S-Al2CuMg, (001) slab, 3.5-Å-thick slab | PBEsol | workfunction 4.16 eV
AlAs [Imm2], neutral As-on-Al antisite, under -1.6% of biaxial strain in the (110) plane, 32-atom cell | PBEsol | computed largest gap near E_F 0.269 eV | computed energy gap between occupied and unoccupied states 0.212 eV [experiment: undoped AlAs (phase not stated): band gap = 2.23 eV (indirect, Gamma-X)]
TiSiGe [F222, no. 22], (110) slab, 4.2-Å-thick slab | r2SCAN (remark: doubtful) | density of states N(E) averaged over approximately E_F ± 0.2 eV 0.305 states/eV per atom
WC-type NbN [P-6m2], (11-20) surface, 8.8 Å film | rev-vdW-DF2 | density of states N(E) averaged over approximately E_F ± 0.2 eV 0.549 states/eV per atom
MoWS2Se2 [Cm, no. 8], nanosheet, layer count 1 | optB88-vdW | cleaving energy 0.42 J m⁻²
Nb2CO [P-6m2, no. 187] | SevenNet-0 (machine-learned potential) | lowest zone-centre optic mode frequency (negative when imaginary) 94.75 cm-1
α-tin monoxide [P4/nmm, no. 129], antimony replacing tin, Sb doping level: 6.25% | rev-vdW-DF2 | cell length a 3.836 Å | c lattice constant 4.747 Å | average distance from the dopant site to its 4 nearest neighbors 2.127 Å | volume change per atom -2.543 %
CuAl5 [Cmmm], Au substituting for Cu, 1 in 6 | PBEsol | ΔE_sub -0.45 eV
WTeSe, nanosheet | r2SCAN (remark: doubtful: it includes the strain energy of another functional's geometry) | ΔE_mix vs. isostructural 2D WTe2 and 2D WSe2 -10.77 meV per atom
ζ′-SnAu5, neutral gold self-interstitial, 24-atom cell, Sn-rich growth conditions | PBE (remark: doubtful: it includes the strain energy of another functional's geometry) | E_f 3.86 eV
InSc4N5 [C2/m, no. 12] | PBE (remark: doubtful: it includes the strain energy of another functional's geometry) | formation energy per atom -1.65 eV atom⁻¹
HfSSe [C2/m, no. 12], nanosheet, 2-layer stack | LDA | hole effective mass m_h* harmonically averaged over directions 0.177 mₑ
PbPd2Y2 [P4/mbm, no. 127], (100) slab, 11.6-Å-thick slab | r2SCAN | surface energy 1.22 J m⁻²
Be2Co4GaGe [R-3m], (11-20) surface, 9.6 Å film | PBE | density of states N(E) averaged over approximately E_F ± 0.2 eV 0.642 states/eV per atom
tin carbide (SnC) [P6_3mc, no. 186], vanadium replacing tin (site 2 of 2), biaxial ε_∥ = +0.8% on (0001), 6.25% V | PBEsol0 (remark: doubtful) | computed largest gap near E_F 0.867 eV
Ti3TaSi4 [Pmmm, no. 47], hafnium replacing titanium (site 2 of 3), Hf doping level: 16.7% | PBEsol | cell length a 3.601 Å | cell length b 4.394 Å | c lattice constant 7.519 Å | average distance from the dopant site to its 12 nearest neighbors 2.835 Å | volume change per atom 2.666 %